First-principles data

Within GGA-PBEsol, cubic Mg2AuAs (space group #225) is found to have an E_form of -0.4 eV atom⁻¹.

Within GGA-PBEsol, monoclinic BiInS3 (space group #11) is found to have a lowest optical phonon frequency at Γ (imaginary shown as negative) of 40.03 1/cm, a ⟨ε∞⟩ of 10.16 and a long-wavelength refractive index n∞ averaged over polarisation directions of 3.187.

Within RPA@r2SCAN, tetragonal KZn2AlO4 (space group #121) is found to have an E_form of -2.2 eV atom⁻¹.

monoclinic CsKH2S2 (space group #6) (+2% biaxial strain in the (100) plane) was studied in GGA-PBEsol (remark: without LO-TO splitting), where its highest phonon wavenumber at q = 0 (without LO–TO splitting) equals 2556 1/cm.

Within r²SCAN, tetragonal MgAg2Cu (space group #139) (+1.2% biaxial strain in the (110) plane) is found to have a unit-cell edge length a of 4.061 Å, a lattice parameter c of 7.850 Å, a ρ of 7.788 g/cm^3, an average nearest-neighbor distance ⟨dNN⟩ of 2.824 Å, a shortest Mg–X distance (X in the first shell) of 2.824 Å and a d_max from Mg to its first coordination shell of 2.905 Å.

Within rVV10, monoclinic ordered Sn0.75Ge0.25Se (space group #6) (-1.5% uniaxial strain along [010]) is found to have a lowest optical phonon frequency at Γ (imaginary shown as negative) of 26.24 1/cm.

orthorhombic TaWV2S8 (space group #25) (+1.6% biaxial strain in the (010) plane) was studied in r²SCAN, where its near-Fermi-level density of states (DOS, window half-width ≈ 0.4 eV) equals 0.278 states/eV per atom, its spin polarization near the Fermi level equals -29.22 % and its largest single-site spin moment (m_max) equals 1.302 μ_B.

triclinic RbCdSbBr3Cl3 (space group #1) (-1.6% uniaxial strain along [100]) was studied in r²SCAN, where its d_max from Sb to its first coordination shell equals 2.846 Å and its average transverse strain equals 0.692 %.

orthorhombic B5N3AsP (space group #38) was studied in HSE06, where its calculated VBM–CBM gap equals 0.0 eV.

Within r²SCAN, tetragonal CuIn2 (space group #129) (on the lattice of AuIn2) is found to have a near-Fermi-level density of states (DOS, window half-width ≈ 0.2 eV) of 0.409 states/eV per atom, a Drude ħω_p (rms average over x, y and z) of 7.856 eV, an unscreened plasma energy in the basal plane of 8.028 eV, an intraband plasma energy for polarisation parallel to the c axis of 7.499 eV, an orientationally averaged ρλ figure of merit of 9.814 10⁻¹⁶ Ω m² and a ρ0λ within the basal plane of 9.556 10⁻¹⁶ Ω m².

tetragonal Co4PtAl5 (space group #123) (+2.25% shear strain between [110] and [001]) was studied in GGA-PBEsol (remark: without LO-TO splitting), where its highest phonon wavenumber at q = 0 (without LO–TO splitting) equals 412 1/cm.

Within GGA-PBEsol, orthorhombic NbRu3Al2 (space group #65) is found to have a lowest optical phonon frequency at Γ (imaginary shown as negative) of 124.9 1/cm, an e-ph coupling constant of 0.177 and a mean free path le of conduction electrons at 300 K of 18.32 nm.

Within MACE-MPA-0+D3(BJ) (machine-learned potential), monoclinic Zn2HfO4 (space group #12) is found to have a cell volume per atom of 13 Å^3/atom.

Within PBEsol+DMFT, rhombohedral NbBSe (space group #166) is found to have a maximum dynamically screened moment of a d shell in the paramagnetic state of 0.044 μ_B, a highest instantaneous on-site magnetic moment of the d electrons of 1.681 μ_B and a m*/m_band of 1.055.

Within LDA, trigonal Be3Zn5S5Se3 (space group #156) is found to have an E_form of -0.8 eV atom⁻¹.

Experimentally, Zn2SiO4 (willemite, R-3) has a band gap of 5.4 eV. Within HSE06, Zn2SiO4 (space group I-42d) is found to have a calculated VBM–CBM gap of 4.7 eV.

Within BLYP, Mg6GaSn (space group Amm2) is found to have a cell volume per atom of 23 Å^3/atom.

Within SevenNet-0 (machine-learned potential), monoclinic Zr2FeGe (space group #11) is found to have an arithmetic mean of the Voigt and Reuss shear moduli of 27.28 GPa, a VRH-averaged elastic modulus E of 76.41 GPa, a Poisson's ratio (Voigt–Reuss–Hill average) of 0.400, a longitudinal wave speed cL in a polycrystal of 4.796 km s⁻¹, a transverse wave speed cT in a polycrystalline solid of 1.955 km s⁻¹ and a ΘD (elastic) of 251.0 K.

Within HISS, ZnTiF6 (space group Fm-3m) (remark: without LO-TO splitting) is found to have a highest phonon wavenumber at q = 0 (without LO–TO splitting) of 706 1/cm.

Within OFR2, cubic Ca2PdAu (space group #225) is found to have an E_form of -0.7 eV atom⁻¹.

Within GGA-PBEsol, cubic ordered Mg1.25Cd0.75C (space group #215) (remark: doubtful: the cell and its end members may not have kept one structure) is found to have a mixing energy relative to Mg2C and Cd2C in the Fm-3m structure of -44.35 meV/atom.

Within TM, tetragonal Ca4Sc2Ga4O13 (space group #121) (remark: doubtful: the cell isn't fully relaxed) is found to have an E_form of -2.6 eV atom⁻¹.

monoclinic CaMg3H4P4 (space group #3) was studied in GGA-PBEsol, where its transverse wave speed cT in a polycrystalline solid equals 2.670 km s⁻¹ and its ΘD (elastic) equals 343.0 K.

cubic MgHfAgZn (space group #216) was studied in revTPSS, where its cell volume per atom equals 17 Å^3/atom.

Within HSEsol, BaAuGa2Si (space group I4mm) is found to have a cell volume per atom of 21 Å^3/atom.

tetragonal RuRh4Al5 (space group #123) was studied in r²SCAN, where its cell volume per atom equals 13 Å^3/atom.

monoclinic Cd3Zn3S2Te4 (space group #8) was studied in Stillinger-Weber (force field), where its cell volume per atom equals 28 Å^3/atom.

ScGeSe3 (space group R-3) was studied in HSE06+D3(BJ), where its C44 equals 15.20 GPa, its max. Γ phonon freq. (computed cell) equals 343.2 1/cm and its Poisson's ratio (Voigt–Reuss–Hill average) equals 0.231.

monoclinic VSnSSe3 (space group #8) was studied in MN15-L, where its net spin moment equals 0.2 μB/atom.

ScAlN2 (space group P3m1) (at 7.5 GPa) was studied in G0W0+BSE, where its exciton binding energy (lowest direct state) equals 0.396 eV, its energy of the first bright exciton equals 4.595 eV and its n(589 nm) with excitonic effects equals 2.343.

BaY2ZnSe5 (space group I4/mcm) was studied in GGA-PBEsol, where its ΘD (elastic) equals 253.3 K.

cubic CdAgRhH6 (space group #216) was studied in PBEsol+SOC, where its calculated minimum vertical band gap equals 2.709 eV.